Calculated properties

Calculations on trigonal GST427 with r2SCAN+D4 yield a bulk modulus of 37 GPa.
With r2SCAN+rVV10, we obtain for Cu3GaTe4 in Pmn21 a bulk modulus of 61 GPa.
Calculations on Ni2YLiGe2 in P-3m1, no. 164 with DFT (r2SCAN) yield a bulk modulus of 107 GPa.
Calculations on OsNiNb in P63/mmc, no. 194 with DFT (r2SCAN) yield a bulk modulus of 284 GPa.
Calculations on Ru2TaMg in Fm-3m, no. 225 with DFT (r2SCAN) yield a bulk modulus of 213 GPa.
Calculations on Ru3MoP2 in Pmc21, no. 26 with DFT (r2SCAN) yield a bulk modulus of 272 GPa.
Calculations on PbAgLu in P-62m, no. 189 with DFT (r2SCAN) yield a bulk modulus of 77 GPa.
With DFT (r2SCAN), we obtain for MgZn2-type Ni2U a bulk modulus of 147 GPa.
With r2SCAN+U, we obtain for ordered W0.5Mo0.5O2 in Cmmm, no. 65 a bulk modulus of 234 GPa.
Calculations on Cs3SbSe3 in P213, no. 198 with r2SCAN+rVV10 yield a bulk modulus of 13 GPa.
With r2SCAN+rVV10, we obtain for antifluorite Mg2Ge in Fm-3m a bulk modulus of 57 GPa. Measurements on it find a bulk modulus of 54.6 GPa (Voigt average from measured stiffnesses).
With DFT (r2SCAN), we obtain for Al16Ga7In8MnO48 in C2, no. 5 a bulk modulus of 124 GPa.